Formula, Symmetry, Case, Theory, Work function [eV]
TaW, "Cmmm, orthorhombic", (010) surface, r2SCAN+rVV10, 4.97
NbS, "P-6m2, hexagonal", (0001) surface, r2SCAN, 5.16
Pd7In5, "C2/m, monoclinic", (40-1) surface, r2SCAN, 4.50
Pt4Ag, "R-3m, rhombohedral", (01-18) surface, r2SCAN, 5.23
Hf5BN4, "I4/m, tetragonal", (310) surface, r2SCAN, 2.64
NiAs-type CrSb, "P6_3/mmc, hexagonal", (10-12) surface, r2SCAN, 4.45
Sc2HfN2, "R-3m, rhombohedral", (01-18) surface, r2SCAN, 2.63
Zr24P8H, P2, (100) surface, r2SCAN+rVV10, 3.41
ThIr2Si2, "P4/nmm, tetragonal", (101) surface, r2SCAN, 3.55
LaPt2Ge2, P4/nmm, (112) surface, r2SCAN+rVV10, 3.98
Y3Ni, Pnma, (031) surface, r2SCAN, 3.38
CuTa2O6, "P4_2/mnm, tetragonal", (110) surface, r2SCAN, 6.18
LaMg3Rh, "P2_1/m, monoclinic", (11-1) surface, r2SCAN, 2.71
B20 PtAl, "P2_13, cubic", (201) surface, r2SCAN, 4.93
SrPdAs, P63/mmc, (0001) surface, r2SCAN, 1.46
Hf2Os3Al, R-3m, (10-17) surface, r2SCAN, 4.15
ZrNiSi, Pnma, "(101) surface, no spin", r2SCAN, 3.41
Sr2Pd2Sb, C2/c, (010) surface, r2SCAN, 3.07
LiZrSb, "P4/nmm, tetragonal", (001) surface, r2SCAN, 3.29
tetragonal spinel CuCr2O4, -, (001) surface, r2SCAN+U, 4.94
NaYbSe2, R-3m, (0001) surface, r2SCAN+rVV10, 3.28
Hf5OsSb2, "I4/mcm, tetragonal", (100) surface, r2SCAN, 4.06
NbSiSb, "P4/nmm, tetragonal", (001) surface, PBEsol, 4.73
TaRu2, "Pnma, orthorhombic", (111) surface, r2SCAN, 3.98